Formula; Symmetry; Theory; Result
cubic Cs2AgYBr6 (cesium silver yttrium bromide); Fm-3m, No. 225; r2SCAN+rVV10; "closest Y–Br contact distance 2.77 Å; closest Ag–Br contact distance 2.81 Å; closest Cs–Br contact distance 3.94 Å"
orthorhombic intermetallic Hf3Ni5; Cmcm, No. 63; DFT-r2SCAN; "shortest Ni–Ni bond length 2.37 Å; closest Hf–Ni contact distance 2.51 Å"
Y3ZnIn2; P-3m1; DFT-r2SCAN; "closest Y–In contact distance 3.13 Å; closest Y–Zn contact distance 3.16 Å"
triclinic K2N2O5; P1, No. 1; DFT-r2SCAN; "closest N–O contact distance 1.25 Å; closest K–O contact distance 2.71 Å"
hexagonal Ca3IrGa3Ge2 (calcium iridium gallium germanide); P-62m, No. 189; DFT-r2SCAN; "closest Ir–Ga contact distance 2.68 Å; closest Ga–Ge contact distance 2.74 Å; closest Ca–Ir contact distance 2.92 Å"
Y3Co2In3; C2/m; DFT-r2SCAN; "shortest Co–Co bond length 2.38 Å; closest Co–In contact distance 2.60 Å; closest Y–Co contact distance 2.67 Å; closest Y–In contact distance 3.12 Å"
CaLaMgAg; P4mm; DFT-r2SCAN; "closest Ca–Ag contact distance 3.23 Å; closest La–Ag contact distance 3.29 Å; closest Ca–Mg contact distance 3.42 Å"
rhombohedral intermetallic Ca2PtAl3; R-3m, No. 166; DFT-r2SCAN; "closest Pt–Al contact distance 2.75 Å; closest Ca–Al contact distance 3.20 Å"
trigonal CsK2HoP2O8; P-3m1, No. 164; DFT-r2SCAN; "closest P–O contact distance 1.51 Å; closest Ho–O contact distance 2.22 Å; closest K–O contact distance 2.65 Å; closest Cs–O contact distance 3.24 Å"
trigonal CrFe3Sb4 (chromium iron antimonide); P-3m1, No. 164; DFT-r2SCAN; "shortest Fe–Fe bond length 2.56 Å; closest Fe–Sb contact distance 2.66 Å; closest Cr–Sb contact distance 2.78 Å"
Sc2SnSe4; C2/m; r2SCAN+rVV10; "closest Sc–Se contact distance 2.65 Å; closest Sn–Se contact distance 2.97 Å"
monoclinic CaN2 (calcium nitride); C2/c, No. 15; DFT-r2SCAN; "shortest N–N bond length 1.25 Å; closest Ca–N contact distance 2.31 Å"
monoclinic intermetallic Ca2Pt2In3Ga; Cm, No. 8; DFT-r2SCAN; "closest Pt–Ga contact distance 2.63 Å; closest Pt–In contact distance 2.73 Å; closest Ca–Pt contact distance 2.90 Å"
CeMnO(AsO4); C2/c; r2SCAN+U; "closest As–O contact distance 1.68 Å; closest Mn–O contact distance 1.90 Å; closest Ce–O contact distance 2.25 Å"
orthorhombic intermetallic Nb5Fe; Cmmm, No. 65; DFT-r2SCAN; "closest Nb–Fe contact distance 2.71 Å; shortest Nb–Nb bond length 2.75 Å"
CsRbAuI; R3m; r2SCAN+rVV10; "closest Rb–Au contact distance 3.50 Å; closest Cs–Au contact distance 3.61 Å; closest Rb–I contact distance 3.61 Å"
cubic Tl4LaNp3O12 (thallium lanthanum neptunium oxide); Im-3m, No. 229; DFT-r2SCAN; "closest Np–O contact distance 1.97 Å; closest La–O contact distance 2.39 Å; closest Tl–O contact distance 3.08 Å"
monoclinic Ag3Co2Br8 (silver cobalt bromide); C2/m, No. 12; r2SCAN+U+rVV10; "closest Co–Br contact distance 2.40 Å; closest Ag–Br contact distance 2.67 Å"
rhombohedral KYS2O8; R-3, No. 148; DFT-r2SCAN; "closest S–O contact distance 1.44 Å; closest Y–O contact distance 2.26 Å; closest K–O contact distance 2.99 Å"
LiCeCuS3; P21/m; DFT-r2SCAN; "closest Cu–S contact distance 2.27 Å; closest Li–S contact distance 2.50 Å; closest Ce–S contact distance 2.70 Å"
orthorhombic MnAl2Ge (manganese aluminum germanide); Cmcm, No. 63; DFT-r2SCAN; "closest Mn–Ge contact distance 2.42 Å; closest Mn–Al contact distance 2.59 Å"
tetragonal K4AtO5; I4, No. 79; DFT-r2SCAN; "closest At–O contact distance 1.95 Å; closest K–O contact distance 2.67 Å"
RbK2CrH6; Fm-3m; DFT-r2SCAN; "closest Cr–H contact distance 1.73 Å; closest Rb–H contact distance 2.60 Å; closest K–H contact distance 3.10 Å"
cubic intermetallic LaIn3; Pm-3m, No. 221; DFT-r2SCAN; closest La–In contact distance 3.37 Å